Calculated properties

reaction Mo(N(CH3)2)4* → Mo(N(CH3)2)3* + N(CH3)2* on Si-terminated hexagonal MoSi2(10-11) | optB88-vdW//rev-vdW-DF2 (remark: this method puts whole depositions too far uphill) | reaction energy E_rxn, non-interacting separate adsorbates -1.37 eV
OH-terminated amorphous TiO₂ (4.1 OH nm⁻²), reaction C2H5O* + H2 → EtOH + H* at a full inhibitor layer of ethanol (bound by EtOH + OH* → C2H5O* + H2O; 4.1 per nm²), 1.46 nm² cell, gas at 10 Pa | transition-state theory on HSE06-D3(BJ)//r²SCAN+rVV10 (remark: r2SCAN+rVV10 missed its lab check on layers' densities and losses; one patch of a glass that a learned potential made) | Arrhenius E_a of the reaction from the adsorbed state at 250 °C 1.32 eV | log10 of the forward rate constant from the adsorbed state (s⁻¹) at 250 °C -2.7 | lg(k_rev/s⁻¹), T = 250 °C 10.9 | log10 of the reactive sticking probability at 250 °C -15.2
the gas-phase reaction NiF → Ni + F | PBE0-D3(BJ) | reactant Ni-F distance to the leaving group 1.731 Å | sum of Wiberg-Mayer bond orders to the leaving ligand 0.58 | relaxed stretching force constant of the bond being broken 349 N/m | Bader fragment charge of the leaving ligand before dissociation -0.69 e | D_e (frozen fragment geometries) 412 kJ/mol
unsupported (001) nanosheet comprising 6 cationic layers of orthorhombic Pca21-HfO₂, polar axis c, with 2 × (OH⁻ added on the positive face and H⁺ added on the negative face) per 26 Å² cell, faces named by its polarization as cut | r²SCAN+rVV10 (remark: not checked against measurements; the film left that phase as it relaxed, and what it became depends on the search; sensitive to the arrangement of H; the k-mesh can miss a band edge) | ionization potential of the positively poled surface 6.72 eV | ionization energy of the negative polar surface 6.72 eV | electron affinity of the positive polar surface 2.18 eV | electron affinity (EA) on the face with negative polarisation charge 2.19 eV | computed band-gap energy (counting any surface states) 4.54 eV
gas-phase dissociative ionization e⁻ + Si(NMe2)(OMe)2 → Si(OMe)2 + NMe2⁺ + 2 e⁻ | ωB97M-V//ωB97X-D3(BJ) (remark: not checked against measurements; a ground state's spin is unsure; the ion is taken intact, though it has a lower isomer) | thermochemical threshold E_th(0 K) 10.58 eV
tungsten in place of indium plus added hydrogen close to where amorphous Al₂O₃ meets the (001) surface of bixbyite-phase In₂O₃, 0.9 Å into the bixbyite In2O3 from interface 1 | r²SCAN (remark: one site in one model; the passivant doesn't stay bonded at the defect; its depth differs with its charge; not checked against measurements) | energy gain on capture of a free H atom (positive if bound) without change of the charge state +3 2.62 eV | energy gain on capture of a free H atom (positive if bound) without change of the charge state +2 1.62 eV | H binding energy (relative to the isolated atom, positive means bound) with the electron chemical potential at the VBM of In₂O₃ (bixbyite) 4.41 eV | E_b vs. free H atom (E_F = E_v + E_g/2 in bixbyite In₂O₃, > 0 if bound) 3.57 eV | energy cost of removing the bound H as a free atom with E_F at the conduction band edge of bixbyite-phase In₂O₃ 2.74 eV
the gas-phase dissociative electron attachment e⁻ + ZnCl(OMe) → Zn(OMe) + Cl⁻ | r²SCAN-D4//ωB97X-D3(BJ) (remark: not checked against measurements) | thermochemical threshold E_th(0 K) 0.84 eV
amorphous 10:1:1 indium-gallium-zinc oxide, In atom (neighbours O at 2.14, 2.16, 2.17, 2.18, 2.18 and 2.39 Å; nearest metal Ga at 3.02 Å; 5.08 Å from the defect) at an O vacancy (charge +1; the missing O was bonded to 3 In; nearest metals In at 1.7 Å, In at 2.2 Å, In at 2.3 Å, In at 3.2 Å and In at 3.6 Å) | r²SCAN (remark: not checked against measurements; a learned potential made the glass; this method's Ga and In couplings were 30 to 70% too small in two measured radicals; the isotropic part lacks core polarization; this form is never the stable one in HSE06) | ¹¹⁵In Fermi contact hyperfine coupling 52.8 MHz | smallest-magnitude principal value of the ¹¹⁵In hyperfine tensor 50.5 MHz | second-strongest principal hyperfine coupling to the indium-115 nucleus 51.1 MHz | largest-magnitude principal value of the ¹¹⁵In hyperfine tensor 56.9 MHz
hydroxylated α-Al₂O₃(0001) surface with 15.3 bridging OH groups per nm², band of the Al-O stretch of OH bonded to two Al (2 modes per cell) at the reacting site before the step O-H* + O-MoF5* → (O)2MoF4* + HF (earlier: MoF6 binds at O-H and loses F as HF), 1.4 nm² cell | r²SCAN+rVV10 (remark: such values missed their lab check in r2SCAN+rVV10; less sure, as it couples to atoms that were held) | harmonic freq. (intensity-weighted avg.) 701 cm⁻¹
Mo₂N(001) slab (β phase, Mo/N termination) with Mo(NH)(PF₃) adsorbed | rev-vdW-DF2 (remark: this method missed its lab check; some starts fell apart, so it may be short-lived) | ΔE_form, energy zero set by solid Mo and HF, PH₃, NH₃ and H₂ gases -2.30 eV
molybdenum [Im-3m], Sb replacing Mo at the peak of the γ-surface path for a 1/2[1-11] displacement on (110) | r²SCAN | Q_Bader(Sb), site nearest the fault plane -0.50 e | shortest interatomic distance from Sb at the site adjacent to the fault plane (closest site) 2.779 Å | QTAIM charge of Sb at a site remote from the fault -0.51 e | Sb nearest-neighbour distance far from the fault plane 2.793 Å | relaxation volume at a bulk-like site far from the fault plane 3.8 Å3
amorphous In-Ga-Zn oxide (In:Ga:Zn = 4:1:1), O atom (neighbours Ga at 1.85 Å (which has 4 O), In at 2.16 Å (6 O), In at 2.16 Å (5 O); 2.09 Å from the defect) at an O vacancy (charge +2; the missing O was bonded to 2 In and 1 Ga; nearest metals In at 2.1 Å, In at 2.2 Å, Ga at 2.2 Å, In at 3.2 Å and In at 3.9 Å) | HSE06 ΔSCF on r²SCAN geometries (remark: not checked against measurements; a learned potential made the glass; without the cell's charged background, about 0.2 eV higher per unit of positive charge) | O 1s binding energy relative to the average for oxygen in the defect-free film 0.59 eV
the gas-phase insertion Si(CH3)3(N(CH3)2) + SiH2 → CH3N(CH3)Si(CH3)2SiH2CH3 | ωB97X-D3(BJ) | Hirshfeld charge on the less positive Si at the reaction site in the product 0.20 e | Hirshfeld charge on the more positive Si at the reaction site in the product 0.31 e
aqueous cleavage of the Si-B bond of Si(OH)3-BH3⁻ (a cluster model of boron-doped silicon) by water, 3 further explicit waters, in pure water, direct path with no adduct | B3LYP-D4/C-PCM (remark: this method missed its lab check) | ΔG at 25 °C from the lower to the upper of the two points defining the ωB97M-V barrier 121.4 kJ/mol
As on the Si site at the coincidence interface between tetragonal MoSi₂(110) and Ta-terminated TaN(0001) in the WC structure, most stable site, one solute atom per 0.71 nm², matched at 4:9 surface cells, rotated by 0.1°, TaN strained by 2.8% and 2.5% | r²SCAN (remark: an idealized interface, with no sites tried inside the TaN) | nearest Mo neighbor distance of the As solute 2.49 Å | nearest Ta neighbor distance of the As solute 2.52 Å | nearest Si neighbor distance of the As solute 2.55 Å | net atomic charge of the As solute (Bader) -0.76 e | Voronoi cell volume of the As solute 13.9 Å3
zinc blende GeSi, Wᵢ center, ordered model, neutral, 1e20 defects/cm³ | PBEsol (partly with r²SCAN force constants) + T-matrix and Boltzmann transport (remark: the same calculation in r2SCAN missed its lab check; from a small supercell, whose images affect the defect strongly; the real, disordered material conducts heat much less well; the force constants are rough) | avg. phonon-defect relaxation rate 1/τ_def (f = 0.5 THz) 0.090 ns⁻¹ | avg. phonon-defect relaxation rate 1/τ_def (f = 1 THz) 1.8 ns⁻¹ | avg. phonon-defect relaxation rate 1/τ_def (f = 1.5 THz) 13 ns⁻¹ | avg. phonon-defect relaxation rate 1/τ_def (f = 2 THz) 130 ns⁻¹ | avg. phonon-defect relaxation rate 1/τ_def (f = 3 THz) 120 ns⁻¹ | avg. phonon-defect relaxation rate 1/τ_def (f = 4 THz) 140 ns⁻¹